Simulation summary

Within a mean-field microkinetic model on rev-vdW-DF2 (worse than guessing on published processes), thermal ALD of ScSi on Sc/Si-terminated ScSi(010) (axes c < a < b) from Sc(Me-amd)3, then SiH4, then H2 (doses: 10 Pa for 2 s then 100 Pa for 10 s then 100 Pa for 10 s, with 5 s purges, Me-amd: N,N'-dimethylacetamidinate) (remark: this model missed its lab check; the model has no silicide that is richer in Si; the model has no sink for the precursor's carbon, so any that stays limits growth; saturation is unsure, as dense layers rebuild the surface; no growth of ScSi, with solid SiC favoured; that may be false, as this functional puts deposition too far uphill) is found to have a net Sc atom uptake per ALD cycle at 100 °C of 0.00 atoms/nm², a net Sc atom uptake per ALD cycle at 200 °C of 0.00 atoms/nm², a net Sc atom uptake per ALD cycle at 300 °C of 0.00 atoms/nm² and a net Sc atom uptake per ALD cycle at 400 °C of 0.026 atoms/nm².